Calculations on GaAl3O6 [Cm] with PBE yield a cell parameter a of 12.06 angstrom, a b-axis lattice constant of 2.969 angstrom, a lattice parameter c of 5.735 angstrom, a calculated density of 4.113 g/cm³, an average nearest-neighbour interatomic distance of 1.834 angstrom and an angle between the a and c axes of the conventional cell of 104.1 °. Calculations on a free-standing 2D crystal of SnSSe [C2/m] (1 layer) with HSE06 yield an electron affinity χ of 5.14 eV. With PBEsol+SOC, we obtain for a hcp Lu(0001) slab (13.4 Å film) an electronic density of states near the Fermi level (within about 0.2 eV) of 2.122 states/eV per atom. Calculations on TiNbN$_{2}$ [P4/mmm] with LDA yield an electronic density of states near the Fermi level (within about 0.4 eV) of 0.451 states/eV per atom. Calculations on chalcopyrite CdSiAs$_{2}$ with PBEsol yield an incompressibility of 68 GPa. Calculations on YCo$_{3}$Ni$_{2}$ [Cmmm] with r2SCAN (remark: doubtful: it includes the strain energy of another functional's geometry) yield a ΔE$_{mix}$ vs. P6/mmm YNi$_{5}$ and P6/mmm YCo$_{5}$ of 25.99 meV/atom. Calculations on a (110) film of SrF2 (about 8 Å thick) with HSE06@PBE yield an ionisation energy of 8.39 eV. In the lab, Al2SiO5 (P-1) shows a band gap of 9.4 eV (kyanite, 300 K, normal-incidence specular reflectance). With HSEsol, we obtain for kyanite (Al$_{2}$SiO$_{5}$) a computed largest E$_{g}$ near the Fermi energy of 7.625 eV and a computed E$_{LUMO}$ − E$_{HOMO}$ of 7.625 eV. With SevenNet-0 (machine-learned potential), we obtain for a free-standing 2D crystal of ordered ZrSnS$_{2.5}$Se$_{1.5}$ a heat of formation of -0.92 eV/atom. Calculations on a neutral lattice vacancy in Sn [Fm-3m] (27-atom cell) with PBE yield an average outward movement of the atoms coordinating the defect site of -0.006 angstrom and a maximum displacement of a host atom from its unrelaxed position of 0.014 angstrom. With LDA, we obtain for Si9Ge3N16 [P1] a heat of formation of -1.13 eV/atom. With PBEsol, we obtain for Ag$_{2}$Mg$_{2}$CO [R3m] (under -0.8% of biaxial strain in the (0001) plane (on the ordered crystal's own axes)) a cell parameter a of 3.186 angstrom and a lattice parameter c of 30.09 angstrom. In experiments on YTiO3 (phase not stated), the saturation moment per atom is 0.168 μB (4.2 K, b and c are easy axes, magnetization). With optB88-vdW, we obtain for YTiO$_{3}$ [R3c] a net magnetization of 0.20 Bohr magnetons per atom. Calculations on neutral zinc on the tin site (site 2 of 3) in Sn$_{3}$ZnO$_{4}$ [P-1] (32-atom cell, from the pure elements) with r²SCAN+D3(BJ)-ATM yield an E$_{f}$ of 0.49 eV. Calculations on ordered Mg$_{2}$Ge$_{0.5}$Si$_{0.5}$O$_{4}$ [I-4] with PBEsol yield a computed largest E$_{g}$ near the Fermi energy of 3.762 eV and a computed E$_{LUMO}$ − E$_{HOMO}$ of 3.762 eV. Experimentally, InSb (zinc blende, F-43m) has a work function of 4.77 eV. With revPBE, we obtain for a beta-Sn-type InSb(100) slab (9.0 Å film) an E$_{vac}$ − E$_{F}$ of 4.33 eV.